Compound	Space group	Case	Method	Remark	Result
WPd3	I4/mmm, #139	under uniaxial strain of -1% in the [110] direction	r²SCAN	-	average DOS within approximately ±0.2 eV of the Fermi level 0.600 states/eV per atom; mean magnitude of the group velocity on the Fermi surface 4.270 10⁵ m/s; E_strain 1.423 meV atom⁻¹; applied uniaxial stress (σ > 0 for tension) -3.166 GPa
MgAuZn2Se4	I-42m, #121	-1.2% (001) biaxial strain	BLYP	-	average DOS within approximately ±0.2 eV of the Fermi level 0.673 states/eV per atom; E_strain 0.568 meV atom⁻¹; ⟨σ∥⟩ (tension positive) -0.507 GPa
InGe2	C2/m	-	r²SCAN	-	average DOS within approximately ±0.2 eV of the Fermi level 0.447 states/eV per atom; mean magnitude of the group velocity on the Fermi surface 11.55 10⁵ m/s
Ti2Pd2Cu2InAl	P-4m2, #115	-	HSE	-	average DOS within approximately ±0.2 eV of the Fermi level 0.359 states/eV per atom
Sc2CS	R-3m	on the lattice of Sc2NS	r²SCAN-L	-	average DOS within approximately ±0.2 eV of the Fermi level 0.053 states/eV per atom
Nb3Ta2Mo	Amm2, #38	-	SCAN+rVV10	-	average DOS within approximately ±0.2 eV of the Fermi level 1.130 states/eV per atom
MgYGaGe2	P3m1, #156	-	r²SCAN	-	average DOS within approximately ±0.2 eV of the Fermi level 0.130 states/eV per atom; directionally averaged bare plasma frequency 1.726 eV; ab-plane unscreened plasma frequency 1.810 eV; direction-averaged resistivity scaling figure of merit (ρ0λ) 76.52 10⁻¹⁶ Ω m²; resistivity–mean free path product in the basal plane 68.82 10⁻¹⁶ Ω m²; c-axis resistivity–mean free path product 98.58 10⁻¹⁶ Ω m²
Mn2CoGa	F-43m, #216	+0.8% (111) biaxial strain	r²SCAN	-	average DOS within approximately ±0.2 eV of the Fermi level 0.287 states/eV per atom; mean magnitude of the group velocity on the Fermi surface 6.010 10⁵ m/s; spin polarization near EF 49.40 %; largest atomic spin magnetic moment 3.682 Bohr magnetons; E_strain 1.701 meV atom⁻¹; ⟨σ∥⟩ (tension positive) 2.639 GPa
AgIn	P21/m	-	optB88-vdW	-	average DOS within approximately ±0.2 eV of the Fermi level 0.334 states/eV per atom; mean magnitude of the group velocity on the Fermi surface 10.22 10⁵ m/s
CaGaN	P42/mmc	-	LDA	-	average DOS within approximately ±0.2 eV of the Fermi level 0.330 states/eV per atom
NbV3CN3	P3m1, #156	with the lattice vectors of NbW3CN3	r²SCAN+D3(BJ)-ATM	doubtful: the average over energy may be far from the value at the Fermi level itself, and can even change the other way	average DOS within approximately ±0.2 eV of the Fermi level 0.527 states/eV per atom
Ge3Si2C	I-4m2, #119	-	BEEF-vdW	-	average DOS within approximately ±0.2 eV of the Fermi level 0.037 states/eV per atom; polycrystalline shear modulus in the Voigt-Reuss-Hill approximation 64.27 GPa; Young's modulus E in the Hill approximation 154.4 GPa; elastic constant C11 173.0 GPa; elastic constant C12 30.88 GPa; elastic constant C13 52.01 GPa
Ti6HfAl	P-6m2, #187	-	rev-vdW-DF2	-	average DOS within approximately ±0.2 eV of the Fermi level 0.920 states/eV per atom
Ge3SeS5	R3, #146	with the lattice vectors of Pt3SeS5	LDA	-	average DOS within approximately ±0.2 eV of the Fermi level 0.157 states/eV per atom
Ag3Zn2Al	Cmmm	-	LDA	-	average DOS within approximately ±0.2 eV of the Fermi level 0.212 states/eV per atom
V2GaC	P63/mmc	+3.6% uniaxial strain along [11-20], other dimensions held	HSE	-	average DOS within approximately ±0.2 eV of the Fermi level 0.429 states/eV per atom; E_strain 16.69 meV atom⁻¹; applied uniaxial stress (σ > 0 for tension) 12.03 GPa
PdBr4	I41md, #109	-	r²SCAN+SOC	-	average DOS within approximately ±0.2 eV of the Fermi level 0.917 states/eV per atom
Zr2VAlN2	Imm2, #44	with the lattice vectors of Ti2VAlN2	GGA-PBEsol	doubtful: the average over energy may be far from the value at the Fermi level itself, and can even change the other way	average DOS within approximately ±0.2 eV of the Fermi level 0.585 states/eV per atom
TaMoN	P4/nmm, #129	-	r²SCAN	-	average DOS within approximately ±0.2 eV of the Fermi level 0.253 states/eV per atom
Ir2PdSi2	P4/mbm, #127	-	r²SCAN	-	average DOS within approximately ±0.2 eV of the Fermi level 0.318 states/eV per atom
MoW3	Immm, #71	biaxially strained by +2% in the (010) plane, cell otherwise fixed	GGA-PBEsol	-	average DOS within approximately ±0.2 eV of the Fermi level 0.500 states/eV per atom; mean magnitude of the group velocity on the Fermi surface 7.038 10⁵ m/s; E_strain 26.37 meV atom⁻¹; ⟨σ∥⟩ (tension positive) 12.93 GPa
Ni2Ga2Si	P-3m1, #164	-	r²SCAN	-	average DOS within approximately ±0.2 eV of the Fermi level 0.234 states/eV per atom
TaNbMoPd	F-43m, #216	-	MS2	-	average DOS within approximately ±0.2 eV of the Fermi level 1.122 states/eV per atom; mean magnitude of the group velocity on the Fermi surface 3.466 10⁵ m/s
Mo4CuGa	I422, #97	-	GGA-PBEsol	-	average DOS within approximately ±0.2 eV of the Fermi level 0.679 states/eV per atom; polycrystalline shear modulus in the Voigt-Reuss-Hill approximation 78.19 GPa; Young's modulus E in the Hill approximation 210.4 GPa; elastic constant C11 307.6 GPa; elastic constant C12 209.4 GPa; elastic constant C13 162.4 GPa
V2Al	I4/mmm, #139	-	HSE	-	average DOS within approximately ±0.2 eV of the Fermi level 0.492 states/eV per atom; mean magnitude of the group velocity on the Fermi surface 4.566 10⁵ m/s; polycrystalline shear modulus in the Voigt-Reuss-Hill approximation 106.0 GPa; Young's modulus E in the Hill approximation 262.3 GPa; elastic constant C11 286.9 GPa; elastic constant C12 134.3 GPa
epsilon-Ni3N	-	biaxially strained by +2.4% in the (10-10) plane, cell otherwise fixed	WC	-	average DOS within approximately ±0.2 eV of the Fermi level 0.658 states/eV per atom
MnPb	P213, #198	-	HISS	-	average DOS within approximately ±0.2 eV of the Fermi level 0.538 states/eV per atom; spin polarization near EF -31.12 %; largest atomic spin magnetic moment 4.626 Bohr magnetons
Ti2Pt3	C2/m, #12	-	AM05+SOC	-	average DOS within approximately ±0.2 eV of the Fermi level 0.842 states/eV per atom
Ru2Ga3	I4/mmm, #139	-	LDA	doubtful	average DOS within approximately ±0.2 eV of the Fermi level 0.421 states/eV per atom
Hf4CN2	I4/mmm	-	GGA-PBEsol	-	average DOS within approximately ±0.2 eV of the Fermi level 0.466 states/eV per atom; polycrystalline shear modulus in the Voigt-Reuss-Hill approximation 125.1 GPa; Young's modulus E in the Hill approximation 317.2 GPa; elastic constant C11 429.4 GPa; elastic constant C12 158.1 GPa; elastic constant C13 121.5 GPa
Sn3Se2	I4/mmm, #139	-	r²SCAN+rVV10	-	average DOS within approximately ±0.2 eV of the Fermi level 0.321 states/eV per atom
RuIr2Ag	P3m1, #156	-	PBEsol+SOC	-	average DOS within approximately ±0.2 eV of the Fermi level 1.161 states/eV per atom